[PBE] Ni2Hf3Ta2O13 (space group #12): volume = 13.3 Å³/atom
[PBE] PbFeO2F (space group #99): net magnetization = 0.00 μB per atom